{"compound": "Sc₅Te₈", "space_group": "C2/m", "method": "DFT (r2SCAN)", "net magnetic moment μ [μB/atom]": 0.0}
{"compound": "Bi₄CdTe₇", "space_group": "P3̄m1", "method": "HSE06+D3", "net magnetic moment μ [μB/atom]": 0.0}
{"compound": "KBa₄O₅", "space_group": "Immm", "method": "r2SCAN+rVV10", "remark": "the magnetic order is undecided", "net magnetic moment μ [μB/atom]": 0.1}
{"compound": "wurtzite-stannite Ag₂HgSnSe₄", "method": "r2SCAN+rVV10", "net magnetic moment μ [μB/atom]": 0.0}